Q: What does r²SCAN give for HfRuRhIn (space group P-43m) (+3% biaxial strain in the (111) plane, other dimensions held)?
A: The average distance from each atom to its closest neighbor is 2.770 Å, the shortest Ru–X distance (X in the first shell) is 2.739 Å and the distance from ruthenium to the furthest atom in its first coordination sphere is 2.849 Å.

Q: What does LDA+SOC give for BaCu2P2 (space group P4/nmm) (+3% biaxial strain in the (001) plane)?
A: The average DOS within approximately ±0.2 eV of the Fermi level is 0.421 states/eV per atom.

Q: What does HSE give for BeAg2GeO4 (space group I-4)?
A: The cell volume per atom is 11.9 Å³/atom.

Task: estimate the rev-vdW-DF2 result for cesium oxide (space group R-3m).
Answer: m_e* 0.34 m_0

Q: What does GGA-PBEsol give for Mo8Cr (space group I4/mmm) (-2% biaxial strain in the (001) plane)?
A: The cell volume per atom is 14.5 Å³/atom.

Q: What does r²SCAN give for Ta2WFe (space group P4/mmm) (no spin) (remark: doubtful: it includes the strain energy of another functional's geometry)?
A: The ΔE relative to the FM-initialized calculation is 239.8 meV per Fe atom.

Q: What does SCAN give for KClF6 (space group R-3m) (remark: doubtful)?
A: The hole effective mass (harmonic mean over directions) is 4.948 m_0.

Task: estimate the PET-OMat-S (machine-learned potential) result for V2CrGaO6 (space group R3).
Answer: cell volume per atom 10.5 Å³/atom